Simulation summary

- Sn3Ge5Se8 [Cm, monoclinic], Cm configuration, 25% heteroatomic pairs: LDA (remark: doubtful: it includes the strain energy of another functional's geometry) ΔE_f -0.3 eV per atom
- HfTi2Fe3Co3Ga3 [Imm2]: BEEF-vdW density of states within about 0.4 eV of the Fermi energy 0.387 states/eV per atom
- Fe-Co-Pt compound Fe3Co3Pt4 [P3m1, trigonal]: MACE-MPA-0 (machine-learned potential) elastic modulus C44 29.50 GPa, ν_H 0.371, aggregate compressional wave velocity V_P 4.463 km s⁻¹, polycrystalline transverse sound velocity 2.021 km s⁻¹, Debye temperature from elastic constants 284.9 K
- tungsten hafnium tantalum carbide (W3Hf2Ta3C8) [P2/m, monoclinic], in the unit cell of Cr3Hf2Ta3C8: HSE12s density of states within about 0.4 eV of the Fermi energy 0.229 states/eV per atom
- titanium molybdenum nitride (TiMoN) [I41md, tetragonal], uniaxial [110] strain of -1%: r2SCAN cell volume per atom 12 Å^3/atom
- In5GaAl2N4As4 [Pm, monoclinic], in the unit cell of In5GaAl2N4P4: r2SCAN density of states within about 0.4 eV of the Fermi energy 0.068 states/eV per atom
- C6H5N3OS [P21]: PBEsol+D3(BJ) calculated bandgap 2.3 eV
- U3Si2Ge2 [I4/mmm, tetragonal]: PBEsol+SOC density of states within about 0.2 eV of the Fermi energy 1.842 states/eV per atom
- lithium silicide (Li5Si) [P-62m, hexagonal]: LDA ΔE_f -0.2 eV per atom
- Ti-Re-Al compound Ti3Re8Al [P3m1, trigonal]: MACE-MPA-0 (machine-learned potential) (remark: without LO-TO splitting) ω_max(Γ) 237 cm^-1
- C6H22Br4N2Sn [P-1, triclinic]: r2SCAN+D3(BJ) ΔE_f -0.4 eV per atom
- Hf2TiVO8 [C2/m]: r2SCAN ΔE_f -3.4 eV per atom